bare monoclinic ZrO2(-111), surface Zr atom (bonded to 6 O, and to Cl of the adsorbate; 0.8 Å below the adsorbate-free surface's top heavy atom; one of 3 alike) beside the adsorbed product of the step SiCl3* → SiCl2* + Cl* (earlier: Si2Cl6 dissociates at its bond to SiCl3; SiCl3 = trichlorosilyl), coverage 0.75 per nm² by r2SCAN ΔSCF on r2SCAN+rVV10 geometries (remark: its lab check passed, but had no case like this; the product may have lower forms; less sure for a transition metal in a compound) -> Zr 3d5/2 BE shift from the substrate signal -0.12 eV, ΔBE_initial(Zr 3d5/2) vs. substrate peak -0.17 eV, final-state contribution to the Zr 3d5/2 core-level shift relative to the substrate peak 0.05 eV